Q: What does r²SCAN give for Au in solid solution in Nb-Al compound NbAl₃ (space group I4/mmm) (chemical-potential range limited by precipitation of the pure elements or by vacancies forming spontaneously, without other compounds as competing phases) (remark: this method missed its lab check)?
A: The activation energy for Al-vacancy-mediated diffusion at equilibrium under Nb-rich conditions, referenced to the most stable site is 3.59 eV and the activation energy for Al-vacancy-mediated diffusion at equilibrium under Al-rich conditions, referenced to the most stable site is 4.34 eV.